First-principles data

| formula | space group | functional | remark | result | experiment |
|---|---|---|---|---|---|
| Fe4Pt5 | I4/mmm | HISS | - | computed energy gap 0.00 eV | - |
| ordered Cs$_{0.5}$Rb$_{0.5}$AuBrF$_2$ | Cm | DFT-PBEsol | - | heat of formation -1.48 eV atom⁻¹ | - |
| MoBiAs | C2/m | DFT-r2SCAN | - | density 9.037 g/cc; average distance from each atom to its closest neighbor 2.716 Å; unit cell dimension a 12.17 Å; lattice parameter b 3.223 Å; cell length c 8.628 Å; conventional unit-cell parameter β 124.4 deg | - |
| SiGe | Iba2 | DFT-PBEsol | - | heat of formation 0.13 eV atom⁻¹ | - |
| Ti$_6$In$_2$O | Fm-3m | TPSSh | doubtful | computed minimum direct band gap 0.501 eV | - |
| Cs2Li4AsSb | Pmm2 | WC | - | heat of formation -0.66 eV atom⁻¹ | - |
| Hf4Zr | I4/m | DFT (LDA) | - | mean atomic volume 20.9 Å3/atom | - |
| hexagonal iron germanide | - | DFT-r2SCAN | - | N(E) within ~0.2 eV of E$_F$ 0.522 states/eV per atom; spin polarization near the Fermi level 2.56 %; maximum site-projected spin moment 2.376 μB | ordered moment = 1.67 μB (hexagonal, for Fe, 4.2 K) |